Crystal	Symmetry	Case	Theory	Remark	Electronic DOS in a window of about ±0.4 eV centered on the Fermi energy [states/eV per atom]
Ni4ZrSrP4	C2/m, No. 12	neutral O(i) center, supercell of 30 atoms	DFT (PBE)	-	0.358
Ir7Sc4Si6	Im-3m, No. 229	neutral V(Si) center, supercell of 34 atoms	DFT (PBEsol)	-	0.516
KInSn	F-43m	neutral K-on-In antisite, 24-atom cell	DFT (PBE)	-	0.369
ordered W0.5Mo0.5TeS	-	2D sheet	rSCAN	-	0.246
fcc Ti	-	-	revPBE	-	1.695
Pb3Sr	Pm-3m, No. 221	-	r2SCAN+rVV10	doubtful	0.428
Si3CGe2	Cm, No. 8	As(C) center (site 2 of 2), 1-in-6 replacement	DFT (PBEsol)	-	0.112
rock-salt NbC	-	neutral N(i) center, supercell of 54 atoms	r2SCAN meta-GGA	-	0.336
RuRe	P3m1, No. 156	-	rSCAN	-	0.729
NbMoS2Se2	P-6m2, No. 187	neutral Se(S) center, supercell of 24 atoms	vdW-DF-C09	-	0.400
HfRuP	P31m	-	LAK	-	0.441
YRh2	Fd-3m	-	LAK	-	0.638